First-principles data

We ran binary-encounter-Bethe (BEB) theory on G0W0 levels//ωB97X-D3(BJ) on gaseous GaH2(OH) (name: dihydrido(hydroxo)gallium) (remark: this method missed its lab check) and found that its peak total electron-impact ionization cross section is 5.91 Å².

We ran r²SCAN on an ordered alloy with Ga on 1 of 16 Cu sites in Cu (Fm-3m, cubic) (charge-neutral Cu15Ga supercell (Im-3m) under uniaxial tensile stress along [110]) and found that its distance between the Cu-Cu neighbours that the load stretches most (at 0% tensile strain) is 2.554 Å, its distance between the Cu-Cu neighbours that the load stretches most (at 1% tensile strain) is 2.580 Å, its distance between the Cu-Cu neighbours that the load stretches most (at 2.5% tensile strain) is 2.620 Å, its distance between the Cu-Cu neighbours that the load stretches most (at 5% tensile strain) is 2.687 Å, its distance between the Cu-Cu neighbours that the load stretches most (at 6.2% tensile strain) is 2.720 Å and its distance between the Cu-Cu neighbours that the load stretches most (at 6.9% tensile strain) is 2.739 Å.

When the recoil ejection of Al from the surface of fluorinated α-Al2O3(0001) slab, 5.1 F nm⁻² terminal and 5.1 F nm⁻² bridging (out-of-plane outward kick to Al, surface bonds 5 Al-O and 1 Al-F, 3.24 Å below the highest atom, 1.37 nm² cell, T 0 K) is calculated with r2SCAN molecular dynamics (remark: not checked against measurements), the outward kinetic energy left to the Al once it has escaped (estimated after a recoil of 25.42 eV) is 1.54 eV.

When an O atom (bonded to 2 Ga and 1 Zn; 2.20 Å from the defect) at an O vacancy holding one H (charge +1; as H on metal; the missing O was bonded to 2 Ga and 1 Zn; nearest metals Ga at 1.9 Å, Zn at 2.0 Å, Ga at 2.5 Å, Ga at 2.5 Å and Zn at 3.5 Å) in amorphous gallium zinc oxide with an atomic Ga:Zn ratio of 2:1 is calculated with r²SCAN (remark: not checked against measurements; a learned potential made the glass; includes a lasting rearrangement of the glass; without the cell's charged background, about 0.2 eV higher per unit of positive charge; with the core hole its sign may differ), the initial-state O 1s binding-energy shift (relative to its element's mean in the defect-free film) is 0.23 eV and the initial-state O 1s binding-energy shift (relative to the same atom without the defect) is 0.86 eV.

We ran r2SCAN+rVV10 on Pca2₁ HfO2 with 12.5% Ti on the cation sites ((001) film under 0% biaxial strain, one quasirandom Hf28Ti4O64 supercell, lowest of the unconstrained polarization-reversal paths found, 32 f.u. reversed) and found that its volume per cation site (at the transition state) is 32.60 Å³ and its calculated band gap (at the transition state) is 3.34 eV.

When 5-atom Pd cluster on clean Si(100), p(2×2) asymmetric-dimer reconstruction (lowest in energy among the heaped or upright isomers) is calculated with r2SCAN+rVV10 (remark: an atom lies within the surface), the shortest Pd-Pd distance within the cluster is 2.68 Å, the shortest distance to a surface Si atom is 2.34 Å, the net Bader charge on the cluster is -2.33 e, the net Hirshfeld spin moment on the cluster is 0.0 μB and the adhesion energy against the free cluster frozen in this shape (positive if bound) is 16.53 eV.

When an O atom (bonded to 2 In and 2 Zn; 2.77 Å from the defect) at interstitial H (charge +1; as a hydroxyl; nearest metals Zn at 2.4 Å, Zn at 2.5 Å, Zn at 2.5 Å, In at 2.6 Å and Zn at 2.6 Å) in amorphous In-Zn oxide (In:Zn = 1:2) is calculated with LAK on r2SCAN geometries (remark: such values missed their lab check; a learned potential made the glass), the quadrupole coupling C_Q of ¹⁷O is 2.41 MHz.

We ran r²SCAN on cleavage through a sheet of Mn on Ti sites in the (100) plane of cubic TiN (Fm-3m, cubic) (2.79 Mn/nm² (1 per 4 in-plane primitive cells), charge-neutral cell, cleaved between planes 2.12 Å apart, Ti and N in the outermost layer of both faces) and found that its traction (at a rigid opening of 2.2 Å) is 2.44 GPa.